Simulation summary

compound & symmetry & case & method & volume [Å³ per atom] \\
\hline
HfS2 & R-3m & - & rVV10 & 23.2 \\
CoAl5 & Pmmm & - & HSE & 14.4 \\
AlSiP & R3m & - & GGA-PBEsol & 20.4 \\
cubic HfPdAgGa & F-43m & - & r²SCAN+rVV10 & 16.6 \\
tetragonal Sc3ZrCu2 & P4/mmm & -2.4% biaxial strain in the (001) plane & PET-OMat-S (machine-learned potential) & 18.9 \\
trigonal SnPtS4 & P-3m1 & at 0.5 GPa & r²SCAN+D3(BJ) & 20.5 \\
orthorhombic Mo4Ir3Pt & Cmm2 & - & r²SCAN & 14.8 \\
MgHg4STe4 & I-4m2 & at 3 GPa & HISS+SOC & 30.4 \\